At the r2SCAN+rVV10 level, cubic Ir(111) on a fcc Rh(111) substrate shows a work of separation of 5.68 J/m², a shortest distance across of 2.68 Å and a contact potential of 0.407 eV.